| Formula | Symmetry | Method | Modulus of rigidity [GPa] | E [GPa] |
|---|---|---|---|---|
| Mn₂Fe₃B₂ | No. 141 | r2SCAN | 114 | 285 |
| hexagonal La2O3 | P-3m1 | r2SCAN | 43 | 115 |